Simulation summary

When a two-dimensional crystal of ordered GaSe$_{0.5}$S$_{0.5}$ (bilayer, 0° twist, S at the hollow site) is calculated with LDA (remark: doubtful), the ionization potential is 5.58 eV. When a two-dimensional crystal of BiSbSe$_{3}$ (bilayer, parallel stacking, Se above subsurface Se) is calculated with r²SCAN (remark: doubtful), the ionization potential is 5.60 eV. We ran PBE0@PBE on a two-dimensional crystal of InS (bilayer, 180° twist, S on top of S) and found that its ionization potential is 7.04 eV. When a two-dimensional crystal of Bi$_{2}$Se$_{2}$Te (parallel-stacked bilayer, Se on top of Se) is calculated with PBE+D3(BJ), the ionization potential is 5.63 eV. When a two-dimensional crystal of GeBi$_{2}$SeTe$_{3}$ is calculated with rVV10 (remark: doubtful), the ionization potential is 4.83 eV. When a two-dimensional crystal of PbBr$_{2}$ is calculated with r²SCAN, the ionization potential is 7.34 eV. When a two-dimensional crystal of ordered GaTe$_{0.5}$Se$_{0.5}$ (two monolayers in the same orientation, tellurium above gallium) is calculated with LDA (remark: doubtful), the ionization potential is 5.67 eV. We ran HSE06@PBE on a two-dimensional crystal of MoSe$_{2}$ (bilayer, one layer rotated by 180°, Se directly above Mo) and found that its ionization potential is 5.22 eV.